First-principles data

Q: What does HSE06 on r²SCAN geometries give for an O vacancy (charge +1; the missing O was bonded to 1 In and 3 Zn; nearest metals Zn at 1.9 Å, Zn at 2.0 Å, In at 2.2 Å, Zn at 2.4 Å and Ga at 3.4 Å) in am-InGaZnO4 (remark: not checked against measurements; a learned potential made the glass; it may ionize in a larger cell; this form is never the stable one in HSE06)?
A: The root-mean-square width of the entire electron spin resonance spectrum arising from indium, gallium and hydrogen hyperfine interactions is 538.2 mT, the rms width of the whole ESR spectrum from In, Ga and H hyperfine coupling with the dominant nucleus omitted is 29.4 mT and the spin participation ratio (as a fraction of a cell of about 170 atoms) is 0.036.